Computed values

optB88-vdW//rev-vdW-DF2 run on splitting of SiH2OC(CH3)(CHC(CH3)(O))* on Ir(100) into co-product adsorbates acetylacetonate (acac*) and SiH2*, acac: acetylacetonate (remark: the same calculation in rev-vdW-DF2 missed its lab check; the saddle is mainly another motion than the bond's breaking; further bonds break past the saddle) finished: activation energy from the adsorbed reactant = 0.28 eV
rev-vdW-DF2 run on surface step Ru(acac)3* → Ru(CH3C(O)CHC(CH2)O)(acac)2* + H* on a slab of Ru(0001) carrying 15.7 preadsorbed Zn atoms per nm², 1.59 nm² cell, acac: acetylacetonate (remark: this method missed its lab check on clean surfaces' barriers) finished: activation energy from the adsorbed reactant = 1.46 eV, transition-state level on the energy profile, with the gas-phase reactant as zero = 0.90 eV